Simulation summary

[r²SCAN+rVV10] monoclinic NaAgCd2Cl6 (C2/c): mean atoms-in-molecules (AIM) charge on Na = 0.88 e, mean atoms-in-molecules (AIM) charge on Ag = 0.64 e, mean atoms-in-molecules (AIM) charge on Cd = 1.18 e, mean atoms-in-molecules (AIM) charge on Cl = -0.65 e
[r²SCAN] tetragonal HfPd5Si (P4/mmm): mean atoms-in-molecules (AIM) charge on Hf = 1.86 e, mean atoms-in-molecules (AIM) charge on Pd = -0.54 e, mean atoms-in-molecules (AIM) charge on Si = 0.85 e